First-principles data

Crystal  Symmetry  Case  Theory  Remark  Result
Zr4N3  P-1  P substitutional on N (site 1 of 2), substitution level 1/12  vdW-DF3-opt1  -  density of states N(E) averaged over approximately E_F ± 0.4 eV 0.399 states/eV per atom
ordered Hf2Se0.5S0.5  P-6m2  -  HSEsol  -  density of states N(E) averaged over approximately E_F ± 0.4 eV 0.365 states/eV per atom
VMo5Ge2  P-4m2  neutral antisite Ge on the Mo sublattice (next to 2 V), supercell size: 32 atoms  DFT-PBEsol  -  density of states N(E) averaged over approximately E_F ± 0.4 eV 0.563 states/eV per atom
Ti4Si2CN  P-3m1  neutral N-on-C antisite, 32-atom cell  r²SCAN+D3(BJ)  -  density of states N(E) averaged over approximately E_F ± 0.4 eV 0.383 states/eV per atom
Ag2Al3  P-3m1  -  r²SCAN+SOC  -  density of states N(E) averaged over approximately E_F ± 0.4 eV 0.280 states/eV per atom
SnSi3C2Ge2  P3m1  neutral C vacancy (site 1 of 4), 48-atom cell  GFN1-xTB (tight binding)  -  density of states N(E) averaged over approximately E_F ± 0.4 eV 0.145 states/eV per atom
Hf4AuZnC2  P-6m2  -  DFT-r2SCAN  -  density of states N(E) averaged over approximately E_F ± 0.4 eV 0.545 states/eV per atom
Y5Ge3  P6_3/mcm  -  r²SCAN+rVV10  -  density of states N(E) averaged over approximately E_F ± 0.4 eV 0.526 states/eV per atom
AgCu2Al  P4mm  neutral vacancy on the Ag sublattice, supercell size: 32 atoms  MS-PBEl  -  density of states N(E) averaged over approximately E_F ± 0.4 eV 0.281 states/eV per atom
LaTi3O7  P2_1/m  Cl substitutional on O (site 5 of 7), substitution level 1/28  mBEEF  doubtful: a missing or small moment may come from starting with too little spin, or none  density of states N(E) averaged over approximately E_F ± 0.4 eV 0.402 states/eV per atom
Au5Cu3  P4/mmm  -  DFT (LDA)  -  density of states N(E) averaged over approximately E_F ± 0.4 eV 0.305 states/eV per atom
TaAu4  C2/m  -  r²SCAN+SOC  -  density of states N(E) averaged over approximately E_F ± 0.4 eV 0.603 states/eV per atom
Y2Pt3AlSi4  P-4m2  -  r²SCAN+SOC  -  density of states N(E) averaged over approximately E_F ± 0.4 eV 0.271 states/eV per atom
Ca4Al3Si  Pmm2  Zn substitutional on Si, substitution level 1/4  DFT (LDA)  -  density of states N(E) averaged over approximately E_F ± 0.4 eV 0.626 states/eV per atom
CaRhAl11  P-1  neutral antisite Ca on the Al sublattice (next to 10 Al), supercell size: 26 atoms  DFT-PBEsol  -  density of states N(E) averaged over approximately E_F ± 0.4 eV 0.398 states/eV per atom
Pt5Ge  C2/m  -  r²SCAN+SOC  -  density of states N(E) averaged over approximately E_F ± 0.4 eV 0.687 states/eV per atom
YTaGe  I4/mmm  neutral vacancy on the Ta sublattice, supercell size: 30 atoms  DFT-r2SCAN  -  density of states N(E) averaged over approximately E_F ± 0.4 eV 0.819 states/eV per atom
Co11IrPd12  P3m1  -  r²SCAN+rVV10  -  density of states N(E) averaged over approximately E_F ± 0.4 eV 0.812 states/eV per atom; electron spin polarization in an energy window around E_F -61.78 %; largest on-site spin moment 2.196 μB
La2AuAl6Ge4  R-3m  -  GAM  -  density of states N(E) averaged over approximately E_F ± 0.4 eV 0.473 states/eV per atom
CuMnFe4O8  F-43m  neutral Li interstitial, supercell size: 28 atoms  DFT-r2SCAN  -  density of states N(E) averaged over approximately E_F ± 0.4 eV 0.412 states/eV per atom; electron spin polarization in an energy window around E_F 36.97 %; net spin magnetization integrated over the cell 48.6 μB; largest on-site spin moment 4.108 μB
D019 Fe3Ga  -  Cu substitutional on Fe, substitution level 1/18  DFT-PBEsol  -  density of states N(E) averaged over approximately E_F ± 0.4 eV 0.785 states/eV per atom; electron spin polarization in an energy window around E_F -13.93 %; net spin magnetization integrated over the cell 36.26 μB; largest on-site spin moment 2.238 μB
TiWPt2Al4  Pmm2  neutral antisite Pt on the Al sublattice (site 4 of 4), supercell size: 32 atoms  DFT-HSE06  -  density of states N(E) averaged over approximately E_F ± 0.4 eV 0.448 states/eV per atom
VMnRuZn  F-43m  -  BEEF-vdW  doubtful  density of states N(E) averaged over approximately E_F ± 0.4 eV 0.727 states/eV per atom; electron spin polarization in an energy window around E_F -61.47 %; largest on-site spin moment 2.614 μB
MgPd2Au5  Pbam  neutral vacancy on the Pd sublattice, supercell size: 32 atoms  DFT-HSE06  -  density of states N(E) averaged over approximately E_F ± 0.4 eV 0.233 states/eV per atom